Computed values

Within r²SCAN+rVV10, Nb2SeS3 (space group R-3m) is found to have a ΔH$_{f}$ of -1.12 eV atom⁻¹.
Within r²SCAN, La$_{13}$Au$_{2}$ (space group P$\bar{1}$) is found to have a ΔH$_{f}$ of -0.22 eV atom⁻¹.
Within r²SCAN, Eu$_{5}$Rh$_{2}$ (space group C2/c) is found to have a ΔH$_{f}$ of -0.37 eV atom⁻¹.
Within r²SCAN, CoRh$_{6}$Pd (space group C2/m) is found to have a ΔH$_{f}$ of 0.04 eV atom⁻¹.